We ran r2SCAN+rVV10//rev-vdW-DF2 on Ta(CH3O)(NH2)* → Ta(NH2)* + CH3O* on the N-terminated ε-TaN(10-11) surface (remark: the same calculation in rev-vdW-DF2 missed its lab check) and found that its activation barrier relative to the adsorbed reactant is 1.12 eV.
We ran r2SCAN-D4//ωB97X-D3(BJ) on the product complex of the gas-phase ligand exchange Sc(Me-amd)Cp2 + SiH2Cl2 → ScCp2Cl + SiH2ClN(C(CH3)(NCH3))(CH3) (singlet; Me-amd: N,N'-dimethylacetamidinate) (remark: not checked against measurements) and found that its 298 K enthalpy referenced to the isolated reactants is -56.2 kJ/mol.
We ran HSE06 on r2SCAN geometries on an O atom (bonded to 1 In and 2 Zn; 3.85 Å from the defect) at an O vacancy holding one H (charge +1; as H on metal; the missing O was bonded to 1 In and 2 Zn; nearest metals Zn at 1.7 Å, Zn at 1.9 Å, In at 2.2 Å, Zn at 3.3 Å and Zn at 3.5 Å) in amorphous In-Zn oxide (In:Zn = 1:1) (remark: such values missed their lab check; a learned potential made the glass) and found that its nuclear quadrupole coupling constant C_Q of ¹⁷O is 5.46 MHz.
We ran G0W0@ωB97X-D3(BJ)//ωB97X-D3(BJ) on gaseous Y(OH)(OiPr)2 (name: hydroxodiisopropoxoyttrium) (remark: not checked against measurements) and found that its vertical ionization energy from occupied level 1 (counted from the HOMO, degenerate levels as one) is 9.6 eV, its vertical ionization energy from occupied level 2 (counted from the HOMO, degenerate levels as one) is 9.8 eV, its vertical ionization energy from occupied level 3 (counted from the HOMO, degenerate levels as one) is 10.9 eV, its vertical ionization energy from occupied level 4 (counted from the HOMO, degenerate levels as one) is 12.6 eV, its vertical ionization energy from occupied level 5 (counted from the HOMO, degenerate levels as one) is 13.0 eV and its vertical ionization energy from occupied level 6 (counted from the HOMO, degenerate levels as one) is 13.6 eV.
When V_Ge near the interface of HfO2/SiO2 on Si0.75Ge0.25(001) strained to Si (4.5 Å into the Si0.75Ge0.25 from interface 4, the lower (001) face of Si0.75Ge0.25 against SiO2, site bonded to 1 Ge + 3 Si) is calculated with r²SCAN (remark: one site in one model; a nearby site is lower; a lower state of another sort isn't counted; not converged with the cell's size; the same calculation in HSE06 missed its lab check), the effective correlation energy U_eff at charge state 0 is 0.26 eV and the effective correlation energy U_eff at charge state -1 is 0.22 eV.
We ran HISS + transition-state theory with a kT/h prefactor on an ordinary Si–O bond near the interface between the SiO2 film and Si0.75Ge0.25(001) strained to match Si (0.8 Å into the amorphous SiO2 from interface 1, total charge 0, reaction: Si-O + NH3 → Si-NH2 + H-O) (remark: one path at one site in one model; the bonds that change differ from those named; may include a change elsewhere in the stack; not checked against measurements) and found that its common logarithm of the forward rate coefficient in s⁻¹, with zero-point correction, at 125 °C is -18.2, its common logarithm of the forward rate coefficient in s⁻¹, with zero-point correction, at 400 °C is -5.3, its log10 of the backward rate constant in s⁻¹, including ZPE correction, at 125 °C is 8.5 and its log10 of the backward rate constant in s⁻¹, including ZPE correction, at 400 °C is 10.5.
When CoF2(110) (cell area 1.25 nm²) is calculated with HSE06-D3(BJ)//r2SCAN+rVV10, the slab VBM vs. vacuum is -7.47 eV and the CBM of the slab vs. vacuum is -3.46 eV.
When the etch step *Y + *OH + HF(g) + H2O(g) → *Y-F + H2O(g) + H2O(g) (HF turning OH into H2O, with H2O as the proton's relay) on hydroxylated bixbyite Y2O3(111), with 3.1 bridging OH per nm² (cell area 1.94 nm²) is calculated with ωB97M-V//r2SCAN+rVV10 (remark: not checked against measurements; a higher saddle may lie on the way; a lower path may exist), the effective activation energy E_a,eff (largest uphill climb from any state to a later one, desorption included) is 1.75 eV.
When a threefold-coordinated Ge atom with one dangling bond and three Ge neighbours, near the interface between GeO2 and Ge(110) (0.9 Å on the germanium side of interface no. 1) is calculated with HSE06 (remark: one site in one model; this method missed its lab check), the A_iso(73Ge) of the atom with the highest spin population, q = 0 is -152.5 MHz.
We ran HSE06 on B on Si's site with added H near the interface of SiO2 on Si(001) (0.6 Å into the Si from interface 1) (remark: one site in one model; this method missed its lab check) and found that its A_iso(29Si) of the atom with the highest spin population, q = +1 is -210.2 MHz.
When one impact of a neutral 50 eV Ar atom on chlorinated monoclinic HfO2(-111) with 2.3 terminal Cl per nm² and 6.9 bridging Cl per nm² (incident along the normal, aimed at a point 0.1 Å from the middle of the widest gap between the top atoms, trajectory axis 0.14 Å from O sitting 0.6 Å below the top and 1.89 Å from Hf sitting 0.1 Å below the top, slab temperature 0 K) is calculated with r2SCAN molecular dynamics (remark: the slab is thin for this impact; one trajectory, not a mean), the total kinetic energy of the atoms remaining at the end of the 337 fs trajectory is 11.82 eV, the change in potential energy ΔU at the end of the trajectory, t = 337 fs is 18.26 eV and the energy dissipated by the damping representing the surrounding solid by the end of the 337 fs run is 20.32 eV.
When the reaction Ir(EtCp)(cod)* → Ir(cyclo[CCH2CH2CHCHCH2CH2CH])(EtCp)* + H* on Ir(211) precovered with 1.1 (EtCp) per nm² (1.82 nm² cell, cod: 1,5-cyclooctadiene) is calculated with RPBE//rev-vdW-DF2 (remark: the barrier may be far too high, as the path may not begin at the reactant's lowest pose; the layer rearranges into a higher form than its reference, and a lower one may exist; the search may have missed a lower arrangement of the layer; any barrier to entering the layer is left out), the apparent activation barrier, referenced to the gas-phase reactant is 1.51 eV.